Computed values

Calculations on SrZrTe6 (strontium zirconium telluride) [Amm2, no. 38] with vdW-DF-C09 yield a density of states within about 0.2 eV of the Fermi level of 0.419 states/eV per atom.